Simulation summary

## AgAlSiTe₄ (I-4), uniaxial strain ε = +0.8% along [001]
DFT (PBEsol) results
mean electron effective mass: 0.39 m_e

## C₃H₁₂InN (R3m)
rVV10 results
remark: doubtful
mean electron effective mass: 1.75 m_e

## InSbP₂O₈ (C2/m)
mBJ results
mean electron effective mass: 0.84 m_e

## Hf3Si2GeN8 (Cm), at 10 GPa
r2SCAN meta-GGA results
mean electron effective mass: 0.27 m_e

## C₁₀H₄N₂S₂ (P-1), (010) in-plane biaxial strain of -1%
HSE06+D3 results
remark: doubtful
mean electron effective mass: 2.19 m_e

## anatase (titanium(IV) oxide), strained +1.12% in shear between [001] and [100]
BLYP results
mean electron effective mass: 0.61 m_e
lab value: unstrained TiO2 (anatase, I41/amd): electron mass = 1 m_e (single crystal)

## K₂BaMnV₂O₈ (P-3m1), (11-20) in-plane biaxial strain of +1%
EV93 results
mean electron effective mass: 1.90 m_e

## In2Ga2SSe3 (Pm), -3.6% biaxial strain in the (001) plane, other dimensions held
r2SCAN+D3(BJ) results
remark: doubtful
mean electron effective mass: 0.26 m_e